First-principles data

DD-PBE0 gives an interstitial O2 molecule in a-InGaZnO of composition In:Ga:Zn = 2:3:1 (located by a void, where at net charge 0 it sits as triplet molecular O2, one end forming a 2.53 Å In–O bond and the other O free of metal bonds, electron chemical potential at the CBM, referred to gaseous O2) (remark: a learned potential made the glass; not checked against measurements, and a related check on crystals missed; without dispersion; one site in one model) a formation energy (charge 0) of 0.99 eV, a formation energy (charge -1) of -0.39 eV and a formation energy (charge -2) of -1.42 eV.